Calculated properties

ωB97M-V/SMD//B3LYP-D4 gives the aqueous cleavage of the Hf-O bond of Hf(OH)3-OAl(OH)2(H2O) (a cluster model of doped or mixed HfO2) by water (hydrolysis in pure water, 3 additional explicit water molecules) (remark: this method missed its lab check; includes the metal's uptake of water; the metal may hold too few waters; forms with a further bridge, which can be much lower, were left out) an electronic activation energy ΔE‡ for breaking the Hf–O bond, referenced to infinitely separated reactants of -104.9 kJ/mol.